At the RPBE//r2SCAN+rVV10 level, the etch step (*N)GeF3 + HF(g) → *NH + GeF4(g) (HF breaking the last Ge-N back bond; once the site has reacted with 2 HF; Ge in place of the reacting Si atom; the site also has a dative bond to *NH; the site also has a dative bond to *NH2) on β-Si3N4(0001) slab capped with 6.0 NH2/nm² and 6.0 NH/nm² (1.50 nm² surface cell) (remark: not checked against measurements; other bonds change too; the reference surface relaxed to a lower form) shows an E_rxn (non-interacting products minus non-interacting reactants) of -0.29 eV.